Computed values

Formula & Space group & Case & Theory & Result \\
\hline
Ba2CuZrN3 & P4mm & - & r²SCAN & volume per atom 19.2 Å³/atom \\
FeLa2Te4 & I-4m2 & - & r2SCAN+rVV10 & volumetric mass density 6.00 g/cc; energy relative to competing phases 131 meV per atom; atomisation energy per atom 4.62 eV per atom; DOS at the Fermi level 0.31 per eV per atom \\
Ru2O3 & R-3c & - & r²SCAN & volumetric mass density 7.94 g/cc; energy relative to competing phases 151 meV per atom; atomisation energy per atom 5.15 eV per atom \\
AlInO5Sn & Pbam & - & r2SCAN+rVV10 & volume per atom 11.2 Å³/atom \\
In2N & P42/nmc & - & r²SCAN & volume per atom 18.9 Å³/atom \\
Ca2NbVO6 & P21/c & - & r2SCAN+U & K0 177 GPa \\
CuCo2Se2 & P-4m2 & (101) surface & r²SCAN & surface formation energy 0.14 J m-2 \\
YBiCo2Se5 & P4/nmm & - & r2SCAN+rVV10 & E_form -0.65 eV per atom \\
Co2RuTc & P3m1 & - & r²SCAN & volumetric mass density 10.48 g/cc; atomisation energy per atom 5.38 eV per atom; DOS at the Fermi level 0.787 per eV per atom \\
AlN4Y3 & Pmc21 & - & r²SCAN & E_form -1.82 eV per atom \\
AlFe2O6V & R3 & - & r2SCAN+U & total magnetic moment per atom 0.80 μ_B/atom \\
As2Se3V3 & P1 & - & HSE06+D3 & calculated band-gap energy 0.76 eV \\
IrMn3(10-10) & P63/mmc & - & r²SCAN & surface formation energy 1.75 J m-2 \\
Nb2O3V & P4/mmm & double counting: fixed, bands: pbesol, kelvin: 600 & PBEsol+DMFT at 600 K with a fixed double counting & smaller of the magnetic-ion shares of the valence and conduction band edge states in DMFT, taken as 0 when no gap exists or a wide band sets it 0.00 % \\
AlCu3Mn2 & R-3m & - & r²SCAN & E_form -0.20 eV per atom \\
W4CrSi3 & I4/mcm & - & r²SCAN & volume per atom 13.8 Å³/atom \\
AuIn2GaO5 & P63/mmc & - & r²SCAN & E_form -1.61 eV per atom \\
Ag11AlF39Fe3Mg11O3 & P1 & - & r²SCAN & energy gain of the lowest magnetic state found (collinear or noncollinear) over the trial's own order 0.0 meV per magnetic atom; frozen-geometry noncollinear (NCL) energy gain 0.0 meV per magnetic atom; energy gain of noncollinear order over the lowest collinear state 0.0 meV per magnetic atom; energy of the FM state above the lowest magnetic order (collinear or noncollinear) 160 meV per magnetic atom; net magnetization after relaxing the spin orientations 0.07 T; net moment per magnetic atom from an unconstrained noncollinear calculation 1.67 μB \\
CuNiSi2V2 & Pmn21 & - & r²SCAN & E_form -0.46 eV per atom \\
B2Y3 & P21/m & - & r²SCAN & E_form -0.34 eV per atom \\
Fe9(OH)27·5H2O & P1 & - & r2SCAN+U+rVV10, by a search for non-collinear orders & total magnetization from a noncollinear calculation 1.15 μB per formula unit \\
ThTaN3 & Pnma & - & HSE06 with spin-orbit coupling & HSE06 direct–fundamental gap difference including SOC 0.00 eV; HSE06 energy gap without minus with spin-orbit interaction 0.09 eV \\
B2HfOs & Pnma & - & r²SCAN & volume per atom 11.4 Å³/atom \\
GeMoO5 & P21/c & - & r2SCAN+rVV10 & total magnetic moment per atom 0.00 μ_B/atom \\
Cu3HgMnO6Sb & C2 & start: HSE06 & G0W0 from HSE06 & G0W0 quasiparticle band gap with an HSE06 starting point 1.78 eV; minimum spin-conserving direct band gap (HSE06+G0W0) 1.88 eV; spin splitting of the conduction band edge (HSE06+G0W0) 0.00 eV; valence band edge spin splitting (HSE06+G0W0) 0.00 eV \\
Pt2Se4Zr & R-3m & - & r2SCAN+rVV10 & volumetric mass density 8.53 g/cc; energy relative to competing phases 59 meV per atom; atomisation energy per atom 4.99 eV per atom; DOS at the Fermi level 0.34 per eV per atom \\
La5N6Ni2Sr & P4mm & - & r²SCAN & E_form -1.22 eV per atom \\
P3Ru2Ti & Pmn21 & - & r2SCAN+rVV10 & volume per atom 14.1 Å³/atom \\
Li2MgAs2 & Cm & - & r2SCAN+rVV10 & total magnetic moment per atom 0.00 μ_B/atom \\
MgBeWMoN4 & R3m & - & HSE06 & calculated band-gap energy 0.71 eV \\
C3CrHf4P2 & P-3m1 & - & r²SCAN & E_form -1.05 eV per atom \\
Nb4B & Pmmn & compare: mixture & BEEF-vdW against the same mixture relaxed again & BEEF-vdW energy relative to the mixture of competing phases 19 meV per atom \\